Formula & Case & Theory & Remark & ε(0/-1) − E$_{VBM}$, 4H-SiC [eV] & ε(-1/-2) − E$_{VBM}$, 4H-SiC [eV] \\
\hline
C vacancy (V_C) near the SiO$_2$/4H-SiC(1-100) interface & at a depth of 2.0 Å in the 4H-SiC from interface 1, site bound to 4 Si & r2SCAN & one site in one model; a metastable level in HSE06; the same calculation in HSE06 missed its lab check & 2.44 & 2.52 \\